transition-state theory on HSE06-D3(BJ)//r2SCAN+rVV10 with a ωB97M-V cluster correction gives the reaction O-GaMe2* + N2O → O-GaMe(OMe)* + N2 (oxidant's insertion; following O-H* + GaMe3 → O-GaMe2* + CH4; the grafted Ga is bonded to one O and one OH of the surface) on α-cristobalite SiO2(101) with 4.9 single silanols per nm² (1.63 nm² cell) (remark: not checked against measurements) a log_10 r for barrier crossing from the gas phase (r in s⁻¹ per unoccupied site, p = 1 Torr, T = 100 °C) of -23.0, a log_10 r for barrier crossing from the gas phase (r in s⁻¹ per unoccupied site, p = 1 Torr, T = 200 °C) of -17.5, a log_10 r for barrier crossing from the gas phase (r in s⁻¹ per unoccupied site, p = 1 Torr, T = 300 °C) of -13.9, a log_10 r for barrier crossing from the gas phase (r in s⁻¹ per unoccupied site, p = 1 Torr, T = 400 °C) of -11.3, a log10 of the first-order rate constant in s⁻¹ for barrier crossing from the adsorbed state at 100 °C of -16.3 and a log10 of the first-order rate constant in s⁻¹ for barrier crossing from the adsorbed state at 200 °C of -10.2.